Calculated properties

At the PBEsol level, Ba₆Co₂NiGe₃ (space group #8) shows a density of states within about 0.4 eV of the Fermi energy of 1.004 states/eV per atom, a DOS spin polarization near EF of -10.78 %, a highest Γ-point phonon frequency of the simulation cell of 213.9 cm-1, a maximum spin magnetic moment on a single atom of 0.648 Bohr magnetons and an energy of mixing ΔE_mix (reference states: Ba₂NiGe and Ba₂CoGe, both in space group R3m) of 0.463 meV atom⁻¹.
According to r2SCAN, Mg₂CoSn (space group #194) (under uniaxial strain of +2% in the [112̄0] direction) has a mean transverse strain ε_trans of -0.589 %.